Calculated properties

formula; case; theory; remark; log10 of the relative uptake rate on Cu(111) versus SiO2 at 150 °C; log10 of the relative uptake rate on Cu(111) versus SiO2 at 250 °C; log10 of the relative uptake rate on Cu(111) versus SiO2 at 350 °C
bare Cu(111) versus amorphous SiO2 with 4.1 OH per nm²; initial uptake of triethylaluminium with no inhibitor, precursor at 10 Pa; transition-state theory on r²SCAN+rVV10 (no better than guessing on published processes); "this method missed its lab check on sticking probabilities; first steps on ideal surfaces, not a film's selectivity; one patch of a glass that a learned potential made; the slab has a lower form; this approach missed its lab check on selectivity; uptake on Cu(111) may be too high"; 0.0; -0.1; -0.5